First-principles data

| Compound | Symmetry | Theory | Mean spins with what they induce (Fe) [μB] |
|---|---|---|---|
| Rh2O3(II)-type diiron trioxide | - | DFT-r2SCAN | 4.63 |
| FeCuSb6 | C2/m | DFT-r2SCAN | 0.56 |